We ran optB88-vdW//r2SCAN+rVV10 on the reaction Mo(CO)6 → Mo(CO)5* + CO on F-terminated amorphous HfO₂ (6.7 F nm⁻²) (1.19 nm² cell) (remark: r2SCAN+rVV10 missed its lab check on barriers; includes a rearrangement of the surface; one patch of a glass that a learned potential made; the slab has a lower form) and found that its energy barrier with respect to the adsorbed state is 1.34 eV.

When the reaction RuCpEt(CO)2 → Ru(C5H5)(CO)2* + Et* (RuCpEt(CO)2 = dicarbonyl(cyclopentadienyl)(ethyl)ruthenium) at a full inhibitor layer of butanethiol (bound by BuSH → C4H9S* + ½ H2; 5.6 per nm²) on clean TiN(100) surface (1.78 nm² cell) is calculated with optB88-vdW//r2SCAN+rVV10 (remark: not checked against measurements; from a constrained structure, not a true saddle; its electronic state is in doubt; the reference layer relaxed to a lower form), the energy barrier with respect to the adsorbed state is 5.68 eV.